Calculated properties

formula & space group & case & method & remark & result \\
\hline
dried amorphous SiO2, with strained, exposed Si and 1.4 free OH per nm² & - & reaction [C4H9S]* + MoCl5 → Cl* + [C4H9S]MoCl4 at a full inhibitor layer of butanethiol (bound by BuSH → C4H9S* + H*; 0.7 per nm²), 1.45 nm² cell, gas at 10 Pa & transition-state theory on optB88-vdW//r2SCAN+rVV10 & not checked against measurements; an unconfirmed saddle; one patch of a glass that a learned potential made; the slab has a lower form; with estimated vibrations & log10 of the net rate per site in s⁻¹, ignoring competing reactions (250 °C) -1.8; log10 of the net rate per site in s⁻¹, ignoring competing reactions (400 °C) -1.7; log10 of the net rate per site in s⁻¹, ignoring competing reactions (550 °C) -1.6 \\
In-Ga-Zn oxide (amorphous, 2:2:1 metal atomic ratio) & - & Ga atom (bonded to 4 O and 1 H; to 4 O without the defect; 1.69 Å from the defect) at interstitial H (charge -1; as H on metal; nearest metals Zn at 1.7 Å, Ga at 1.7 Å, Ga at 3.1 Å, Ga at 3.4 Å and Zn at 3.5 Å) & r2SCAN & such values missed their lab check; a learned potential made the glass; usually not the lowest form at this charge & quadrupole coupling C_Q of ⁷¹Ga -11.5 MHz; field-gradient asymmetry η 0.59 \\
gas-phase reaction MoO2Br2 + cyclo[OSiH2OSiH2] → MoO2(OSiH2OSiH2Br)Br & - & second reactant: a molecular model of a siloxane ring of two Si; surface modeled: silica & ωB97X-D3(BJ) & - & Mo-Br distance (broken bond, in the product) 3.62 Å; Mo-Br Mayer bond order (broken bond, in the product) 0.09; Mo-O distance (new bond in the product) 1.85 Å; Mo-O Mayer bond order (new bond in the product) 0.85; Si-Br distance (new bond in the product) 2.22 Å; Si-Br Mayer bond order (new bond in the product) 1.09 \\
HCN(a) → CN(a) + H(a) on HfN(100)-Hf/N & - & - & rev-vdW-DF2 & - & C-H distance in the transition state (breaking bond) 1.39 Å; magnitude of the transition state's imaginary frequency (rigid slab) 553 cm-1; net Bader charge on the adsorbate in the transition state -1.16 e; zero-point correction to the forward barrier -0.16 eV \\
In-doped 3C-SiC (F-43m) with 6.25% of the C sites substituted (3.0×10²¹ cm⁻³) & - & periodic array of neutral dopants, at the undoped r2SCAN lattice, no spin-orbit coupling & r2SCAN & not checked against measurements; the valence band edge is ill-defined & calculated mean energy of the lowest impurity band in the gap (above the valence band edge) 1.10 eV; calculated bottom of the lowest impurity band in the gap (above the valence band edge) 0.89 eV; calculated top of the lowest impurity band in the gap (above the valence band edge) 1.59 eV; filling of the lowest impurity band in the gap 100 %; share on In of the lowest impurity band in the gap 31 %; share on In's neighbors of the lowest impurity band in the gap 27 % \\
MoOCl4 + Si2H6 → MoH(O)Cl3 + SiH3SiH2Cl (gas-phase ligand exchange) & - & - & PBE0-D3(BJ)//ωB97X-D3(BJ) & not checked against measurements & reaction enthalpy at 298 K -32.1 kJ/mol \\
single Ag atom on freestanding 1T-HfS2 monolayer with one S vacancy in the top S layer & - & where it lands from above, in a periodic sheet of 47 atoms & HSE06+rVV10 on r2SCAN+rVV10 geometries & the spin state depends on the k-mesh & highest filled level relative to the vacuum (on the atom's side) -5.01 eV; lowest empty level relative to the vacuum (on the atom's side) -4.71 eV \\
Al3Sc & Pm-3m & free-standing 0.46 nm diameter [100] nanowire, 4 atoms per repeat, as Al3Sc, 300 K, current along the wire & r2SCAN & not checked against measurements; magnetic here, unlike the bulk, perhaps spuriously & ballistic conductance 1.98 G₀; ballistic conductance per cross-sectional area 0.917 ×10¹⁵ S/m²; ratio to the bulk's ballistic conductance per area 1.58; ratio to the bulk's conductivity (at the same constant relaxation time) 0.644; share of the ballistic conductance in the majority spin channel 50 % \\
amorphous In-Ga oxide (In:Ga = 3:1) & - & In atom (neighbours O at 2.11, 2.13, 2.14, 2.18, 2.22 and 2.28 Å; nearest metal In at 3.16 Å; 2.71 Å from the defect) at interstitial H (charge +1; as a hydroxyl; nearest metals In at 2.4 Å, Ga at 2.7 Å, In at 2.7 Å, In at 2.8 Å and In at 2.9 Å) & r2SCAN & such values missed their lab check, which had only other elements; a learned potential made the glass & quadrupole coupling C_Q of ¹¹⁵In 185 MHz; field-gradient asymmetry η 0.69 \\
Si(100)-(2×1):Cl with one Cl per dimer atom & - & etch step (*Si)2SiCl2 + HF(g) → (*Si)SiCl2F + *SiH (HF breaking the Si-Si back bond; once the site has reacted with 1 Cl2), 1.18 nm² cell & HSE06-D3(BJ)//r2SCAN+rVV10 & r2SCAN+rVV10 missed its lab check on barriers; includes the strain of a crowded layer & activation barrier (from the adsorbed state) 1.25 eV; transition-state energy (relative to the separated reactants) 1.11 eV; reverse barrier 2.71 eV; overall barrier (largest rise from any state to a later one) 1.25 eV \\
layered hexagonal AlN (layers constrained to be planar) co-doped with 2.08% Be on the cation sublattice and 2.08% O on the anion sublattice & - & stress-free, one quasi-random Al47BeN47O cell & r2SCAN+rVV10 & - & effective coordination number of Al 4.7; mean bond length of Al 1.942 Å; effective coordination number of Be 2.9; mean bond length of Be 1.782 Å; effective coordination number of N 4.7; mean bond length of N 1.940 Å \\
polar orthorhombic (Pca21) ZrO2 with La on 12.5% of the cation sites and Ta on 12.5% of the cation sites & - & stress-free, one quasi-random Zr24La4Ta4O64 cell & r2SCAN+rVV10 & not checked against measurements; the polar phase is strongly distorted & lattice constant a 5.361 Å; lattice constant b 5.124 Å; lattice constant c 5.175 Å \\